DFT results

| crystal | symmetry | method | elastic shear modulus [GPa] | Young's modulus (Y) [GPa] | experiment |
|---|---|---|---|---|---|
| Sc4C3 | I-43d | DFT (r2SCAN) | 70 | 176 | - |
| AlCo6Sc12 | #204 | DFT (r2SCAN) | 41 | 104 | - |
| BaMg2O3 | #164 | DFT (r2SCAN) | 60 | 153 | - |
| Ge3MnV12 | #47 | DFT (r2SCAN) | 93 | 237 | - |
| C2MnS4Ta4 | #10 | r²SCAN+rVV10 | 80 | 198 | - |
| K2NiF4-type Ba2O4Sn | - | DFT (r2SCAN) | 56 | 143 | - |
| Dy2CuGe4O12 | P-1 | DFT (r2SCAN) | 44 | 116 | - |
| HfN2U | #141 | DFT (r2SCAN) | 120 | 306 | - |
| BiPt3SbSe2 | #12 | DFT (r2SCAN) | 17 | 47 | - |
| Ca6Mg2O | Fm-3m | r²SCAN+rVV10 | 15 | 38 | - |
| O12Ru4Sr3 | #139 | DFT (r2SCAN) | 95 | 240 | - |
| Nb2IrAl3 | P63/mmc | DFT (r2SCAN) | 108 | 271 | - |
| β-O4SiSr2 | #14 | DFT (r2SCAN) | 50 | 127 | - |
| Hf3AlGe5 | Amm2 | DFT (r2SCAN) | 82 | 201 | - |
| Mg5O(OH)8 | P-3m1 | r²SCAN+rVV10 | 44 | 108 | - |
| Bi2Pt2Sr | #11 | DFT (r2SCAN) | 18 | 50 | - |
| Sc4SeTe5 | #12 | r²SCAN+rVV10 | 26 | 64 | - |
| AgGa2AsSe2 | I-4m2 | r²SCAN+rVV10 | 23 | 62 | - |
| CaCu12 | I4/mmm | DFT (r2SCAN) | 45 | 121 | - |
| Cu2CdSnSe4 | Pmn21 | DFT (r2SCAN) | 22 | 58 | - |
| chrysoberyl (Al2BeO4) | - | r²SCAN+rVV10 | 165 | 403 | shear modulus 158.58 GPa (olivine, 298 K, Hill average from single-crystal constants, ultrasonic pulse), Young's modulus 470 GPa (chrysoberyl, single crystal, approximate value) |
| Li2NiSi | #194 | DFT (r2SCAN) | 21 | 56 | - |
| FeIr3 | #139 | DFT (r2SCAN) | 168 | 426 | - |
| Co3GeNb2 | #194 | DFT (r2SCAN) | 95 | 246 | - |